DFT results

[r2SCAN] HoRu4B4 (space group I41/acd): Re εr at 633 nm wavelength = 6.3, imaginary part of the relative permittivity at 633 nm = 29
[r2SCAN] SrPd2AsH (space group Cmcm): Re εr at 633 nm wavelength = 2.8, imaginary part of the relative permittivity at 633 nm = 8.6
[r2SCAN] Pt2ZnAl2 (space group P-3m1): Re εr at 633 nm wavelength = -1.5, imaginary part of the relative permittivity at 633 nm = 10
[r2SCAN] Nb4MoRh5 (space group Pmmm): Re εr at 633 nm wavelength = 1.8, imaginary part of the relative permittivity at 633 nm = 38
[r2SCAN] Ca5Au2Ge (space group I4/mcm): Re εr at 633 nm wavelength = -2.9, imaginary part of the relative permittivity at 633 nm = 16
[r2SCAN] CoNiPdPt (space group I-4m2): Re εr at 633 nm wavelength = -12, imaginary part of the relative permittivity at 633 nm = 32
[r²SCAN+rVV10] Sn2SbSe (space group P4/mmm): Re εr at 633 nm wavelength = -18, imaginary part of the relative permittivity at 633 nm = 31
[r2SCAN] Ca3Ni3Si2 (space group Pnma): Re εr at 633 nm wavelength = -6.3, imaginary part of the relative permittivity at 633 nm = 12